Simulation summary

Compound  Space group  System  Method  Result
Pb4Si7C  P3m1  -  HSE06  average DOS within approximately ±0.4 eV of the Fermi level 0.139 states/eV per atom
Rb4OsO4  C2/m  -  PBEsol+SOC  largest on-site spin moment 1.181 μ_B; largest single-atom μ_orb (magnitude) 0.113 μ_B
WInOCl4  C2/m  fixed WInOBr4 cell  OFR2  calculated band-gap energy 0.00 eV
YO  Fm-3m  -  r2SCAN  volume per atom 13.8 Å^3/atom